{"compound": "SnGa3Co4", "space_group": "No. 166", "method": "MACE-MPA-0 (machine-learned potential)", "E_form [eV per atom]": -0.17}
{"compound": "Ta2MnIr2NiZn2", "space_group": "P-4m2", "method": "LDA", "average DOS within approximately ±0.2 eV of the Fermi level [states/eV per atom]": 0.427}